First-principles data

compound, case, method, remark, O 1s core-level binding energy shift relative to the O average in the defect-free film [eV]
amorphous phase of InGaZnO4 (270 K/ps quench), "O atom (neighbours Ga at 2.04 Å (which has 5 O), Zn at 2.10 Å (5 O), In at 2.25 Å (5 O), In at 2.29 Å (5 O); 3.76 Å from the defect) at an O vacancy holding one H (charge -1; as H on metal; the missing O was bonded to 2 In and 2 Zn; nearest metals Zn at 1.9 Å, In at 2.0 Å, In at 2.5 Å, Zn at 2.8 Å and In at 3.5 Å)", LAK ΔSCF on r2SCAN geometries, "not checked against measurements; a learned potential made the glass; metals trap two of the electrons, and in HSE06 such forms are almost never as stable as charge +1; includes a lasting rearrangement of the glass; without the cell's charged background, about 0.2 eV higher per unit of positive charge", -0.68